Simulation summary

Crystal & Symmetry & Case & Theory & Remark & Result \\
\hline
α-manganese molybdate & - & temperature: 300 & Boltzmann equation in PET-OMat, on a structure that the potential relaxed and DFT didn't & without scattering by spins & mean LTC at 300 K (phonon Boltzmann equation, machine-learned force field) 1.34 W/m-K; highest principal lattice thermal conductivity at 300 K from the Peierls–Boltzmann equation with a machine-learned force field 1.46 W/m-K; MLIP-BTE phonon thermal conductivity at 300 K, minimised over all directions 1.17 W/m-K; κ$_L$,max/κ$_L$,min at 300 K (MLIP, BTE) 1.24; directionally averaged lattice thermal conductivity κ$_L$ of the isotopically pure crystal at 300 K from the phonon BTE with an ML potential 1.34 W/m-K; a-axis lattice thermal conductivity at 300 K (BTE, machine-learned potential) 1.43 W/m-K \\
MgHg$_2$Se$_3$ & Imm2 & - & r2SCAN+rVV10 & - & mass density 6.56 g/cm^3; ΔE vs. competing phases 36 meV/atom; atomisation energy per atom 2.52 eV per atom \\